First-principles data

When ZnEt2 adsorbed on bare rutile TiO2(110) (coverage 0.87 per nm², reacted: split into ZnC2H5 (on O) and C2H5 (on Ti), 1 Zn-C bond opened) is calculated with rev-vdW-DF2//r2SCAN+rVV10 (remark: not checked against measurements; depends on the slab's thickness; other products may be lower), the reactive adsorption energy from the gas (negative if exothermic) is -1.07 eV.
When copper impurity at the Σ5 (210)[001] symmetric tilt boundary in fcc iridium (replacing Ir, 3.03 solute atoms per nm²) is calculated with PBEsol + Landauer transport (remark: the same calculation in r2SCAN missed its lab check on pure metals' clean boundaries; may not be converged), the specific resistance added to the clean boundary's is 0.271 fΩ m², the specific resistance is 0.719 fΩ m², the mean electron reflection probability is 59.7 % and the Landauer conductance per area is 0.8307 ×10¹⁵ S/m².
When a defect pair of a N-on-O antisite and a H interstitial in sinoite (Si2N2O) (charge +1, spin 1/2, about Cs symmetry, nucleus: Si with 1 O at 1.62 Å and 3 N at 1.71 to 1.74 Å, 3.64 Å from the atom with the most spin, mean of 2 alike) is calculated with PBEsol on HSE06 geometries, the net spin on the atom (in its Voronoi cell) is 0.000 electrons.
When an O atom (bonded to 1 Ga and 3 Zn at 1.86 to 2.03 Å) in amorphous InGaZnO4 (defect-free, quenched sample 7) is calculated with LAK on r2SCAN geometries (remark: such values missed their lab check; a learned potential made the glass), the quadrupole coupling C_Q of ¹⁷O is -2.67 MHz.
We ran DFT (r2SCAN) on a substitutional Co atom in c-Si (q = +1) and found that its on-site force constant of Co (in any direction) is 13.2 eV/Å².
When a Fe interstitial in zinc blende SiGe (ordered alloy, lowest-energy configuration for each charge state) is calculated with hybrid DFT (HSE06) (remark: not checked against measurements), the relaxation volume (charge +1, Fermi level at the valence band top) is 7.3 Å³, the relaxation volume (charge +1, Fermi level at the conduction band bottom) is 4.5 Å³, the slope of the formation energy with tensile biaxial strain in the (001) plane (charge +1, Fermi level at the valence band top) is -50 meV/%, the slope of the formation energy with tensile strain under uniaxial stress along [110] (charge +1, Fermi level at the valence band top, minimum over orientations) is -28 meV/% and the slope of the formation energy with tensile strain under uniaxial stress along [110] (charge +1, Fermi level at the valence band top, maximum over orientations) is -20 meV/%.
We ran DFT (PBEsol) on Zn-Hf codoped zincblende AlN with 4.17% and 4.17% of the cations replaced, respectively (stress-free, Al44Zn2Hf2N48 SQS supercell, one configuration) (remark: not checked against measurements) and found that its lattice constant a is 4.408 Å.
We ran r2SCAN+rVV10 on α-cristobalite SiO2(101) with 4.9 single silanols per nm², after adsorbing 0.6 HF per nm² (1.63 nm² cell) (remark: from a provisional projection) and found that its mean H-O ICOHP (added H bonded to 1 O) is -9.37 eV and its mean H-O bond order ICOBI (added H bonded to 1 O) is 0.78.